First-principles data

| Compound | Case | Method | Remark | C_Q (e²qQ/h) of ¹¹⁵In [MHz] | Electric-field-gradient (EFG) asymmetry η |
|---|---|---|---|---|---|
| a-InGaZnO₄ | In atom (bonded to 5 O; 3.82 Å from the defect) at interstitial H (charge -1; as H on metal; nearest metals Zn at 1.6 Å, Zn at 1.8 Å, In at 2.7 Å, In at 2.7 Å and Zn at 3.2 Å) | DFT (r2SCAN) | such values missed their lab check, which had only other elements; a learned potential made the glass; usually not the lowest form at this charge; includes a lasting rearrangement of the glass | 256 | 0.84 |